First-principles data

Compound; System; Functional; Shortest nonbonded Al···F distance between adsorbate Al and surface F [Å]; Maximum change in Al–Cl bond length upon adsorption [Å]; Maximum change in C–H bond length upon adsorption [Å]; Maximum change in Al–C bond length upon adsorption [Å]
AlMeCl2 adsorbed on fluorinated α-Al2O3(0001), with 15.3 bridging F per nm²; coverage 0.73 per nm², intact; r²SCAN+rVV10; 2.75; 0.009; 0.001; 0.001